Computed values

interstitial N in a stack of monoclinic HfO2(010) between TiN(001) electrodes with 3.7 more O per nm², 1.7 Å from the electrode's outer plane at interface 1, 9.4×10¹³ per cm²
functional: LAK
remark: one site in one model; not checked against measurements
defect formation energy at the electrode Fermi level, referenced to N₂ molecules: 1.45 eV

F substituting for O in a Ti₃AlC(001)/monoclinic HfO₂(001)/Ti₃AlC(001) stack, 2.7 Å from the electrode's outer plane at interface 1, at a site bonded to 2 Hf + 1 Ti, 7.5×10¹³ per cm²
functional: LAK
remark: one site in one model; the defect moves or rebonds away from this site; not checked against measurements
defect formation energy, EF set by the metal electrode, μ from the total energies of the F₂ and O₂ molecules: 0.65 eV

C_O in orthorhombic Hf₀.₅Zr₀.₅O₂ between TiN(111) electrodes with 5.6 extra O per nm², 1.4 Å from the electrode's outer plane at interface 1, at a site bonded to 2 Hf + 3 Ti, 6.3×10¹³ per cm²
functional: r²SCAN
remark: one site in one model; not checked against measurements
formation energy at the electrode Fermi level, referenced to graphite and molecular O₂: 3.55 eV

an O vacancy in a stack of monoclinic ZrO2(010) between TiN(001) electrodes with 5.5 more O per nm², 9.3 Å from the electrode's outer plane at interface 1, in the monoclinic ZrO2, at a site bonded to 3 Zr, 9.2×10¹³ per cm²
functional: HSE
remark: one site in one model; a lone defect's would differ; not checked against measurements
defect formation energy at the electrode Fermi level, referenced to O₂ molecules: 5.92 eV
energy of O uptake by the electrode from this site onto an interior N site, the N relocating towards or into the interface (negative when downhill): 5.00 eV
scavenging energy for moving this site's O into an existing N vacancy in the electrode (negative = favourable): 1.47 eV
ΔE_seg of O from this site to the nearer interface (negative = favourable): 3.99 eV

N vacancy in TaN(001)/a-HfO₂/TaN(001) with Δn_O = +4.8 nm⁻², 4.4 Å inside the electrode from interface 1, at a site bonded to 6 Ta, 8.0×10¹³ per cm²
functional: LAK
remark: one site in one model; not checked against measurements
defect formation energy at the electrode Fermi level, referenced to N₂ molecules: 0.23 eV

an O vacancy in a stack of monoclinic HfO2(010) between Mo(110) electrodes with 5.6 more O per nm², 1.9 Å from the electrode's outer plane at interface 1, at a site bonded to 2 Hf + 1 Mo, 9.4×10¹³ per cm²
functional: LAK
remark: one site in one model; not checked against measurements
defect formation energy at the electrode Fermi level, referenced to O₂ molecules: 4.81 eV
E_scav(O), this site → interstitial in the electrode interior (negative = exothermic): 4.15 eV
ΔE_seg of O from this site to the nearer interface (negative = favourable): 1.00 eV

Mo on Al's site in a stack of amorphous Al2O3 between Mo(110) electrodes, 2.3 Å from the electrode's outer plane at interface 1, at a site bonded to 4 O, 8.9×10¹³ per cm²
functional: GGA-PBEsol
remark: one site in one model; the defect moves or rebonds away from this site; includes another atom's leaving its site; includes a wider rearrangement of the stack; not checked against measurements
formation energy at the electrode's Fermi level (against bcc Mo and fcc Al): 2.39 eV

nitrogen interstitial in an ruthenium(0001)/amorphous Al₂O₃/ruthenium(0001) stack, 1.1 Å from the electrode's outer plane at interface 1, 10.5×10¹³ per cm²
functional: HSE
remark: one site in one model; its own relaxation would lower it; run without spin; not checked against measurements
defect formation energy at the electrode Fermi level, referenced to N₂ molecules: -1.07 eV

F substituting for O in amorphous SiO₂ sandwiched between Pt(111) electrodes, 2.2 Å from the electrode's outer plane at interface 1, at a site bonded to 2 Pt + 1 Si, 9.9×10¹³ per cm²
functional: LAK
remark: one site in one model; includes a wider rearrangement of the stack; run without spin; not checked against measurements
defect formation energy, EF set by the metal electrode, μ from the total energies of the F₂ and O₂ molecules: -1.44 eV

F on O's site in a stack of amorphous HfO2 between W(110) electrodes with 6.2 more O per nm², 9.5 Å from the electrode's outer plane at interface 1, in the amorphous HfO2, at a site bonded to 4 Hf, 8.8×10¹³ per cm²
functional: HSE
remark: one site in one model; includes a wider rearrangement of the stack; not checked against measurements
defect formation energy, EF set by the metal electrode, μ from the total energies of the F₂ and O₂ molecules: -0.39 eV

V_O in Ru(0001)/a-HfO₂/Ru(0001), 7.3 Å from the electrode's outer plane at interface 2, in the amorphous HfO2, at a site bonded to 4 Hf, 10.5×10¹³ per cm²
functional: HSE
remark: one site in one model; includes another atom's leaving its site; includes a wider rearrangement of the stack; a lone defect's would differ; run without spin; not checked against measurements
defect formation energy at the electrode Fermi level, referenced to O₂ molecules: 4.37 eV
E_scav(O), this site → interstitial in the electrode interior (negative = exothermic): 5.44 eV
ΔE_seg of O from this site to the nearer interface (negative = favourable): 1.32 eV

La substituting for Si in a stack of amorphous SiO₂ sandwiched between Mo(110) electrodes, with 1.8 nm⁻² of excess O, 3.9 Å from the electrode's outer plane at interface 1, in the amorphous SiO2, at a site bonded to 4 O, 8.9×10¹³ per cm²
functional: HSE
remark: one site in one model; the defect moves or rebonds away from this site; includes a wider rearrangement of the stack; a hybrid's energy for a metal is a doubtful reference; not checked against measurements
formation energy at the electrode's Fermi level (against double hcp La and Si): -4.07 eV

oxygen vacancy in a TiN(001)/a-Ta₂O₅/TiN(001) electrode stack, 9.0 Å from the electrode's outer plane at interface 1, in the amorphous Ta2O5, at a site bonded to 3 Ta, 8.6×10¹³ per cm²
functional: r²SCAN
remark: one site in one model; only metastable here; includes a wider rearrangement of the stack; not checked against measurements
defect formation energy at the electrode Fermi level, referenced to O₂ molecules: 5.43 eV
energy of O uptake by the electrode from this site onto an interior N site, the N relocating towards or into the interface (negative when downhill): 5.92 eV
scavenging energy for moving this site's O into an existing N vacancy in the electrode (negative = favourable): 0.71 eV
ΔE_seg of O from this site to the nearer interface (negative = favourable): 2.04 eV

O vacancy in a stack of orthorhombic Hf0.5Zr0.5O2 between W(001) electrodes, 6.5 Å from the electrode's outer plane at interface 2, in the orthorhombic Hf0.5Zr0.5O2, at a site bonded to 2 Hf + 1 Zr, 7.5×10¹³ per cm²
functional: LAK
remark: one site in one model; includes a wider rearrangement of the stack; not checked against measurements
defect formation energy at the electrode Fermi level, referenced to O₂ molecules: 5.61 eV
E_scav(O), this site → interstitial in the electrode interior (negative = exothermic): 5.61 eV
ΔE_seg of O from this site to the nearer interface (negative = favourable): 0.69 eV

Ti vacancy in a stack of amorphous SiO2 between TiN(001) electrodes with 1.7 more O per nm², in the electrode's outer plane at interface 1, at a site bonded to 5 N, 8.6×10¹³ per cm²
functional: HSE
remark: one site in one model; a hybrid's energy for a metal is a doubtful reference; not checked against measurements
formation energy at the electrode's Fermi level (against hcp Ti): 3.36 eV

interstitial O in a stack of a-SiO₂ between Ru(0001) electrodes, O-enriched by 1.1 per nm², 1.2 Å from the electrode's outer plane at interface 1, 10.5×10¹³ per cm²
functional: HSE
remark: one site in one model; only metastable here; run without spin; only one void was searched; not checked against measurements
defect formation energy at the electrode Fermi level, referenced to O₂ molecules: -2.48 eV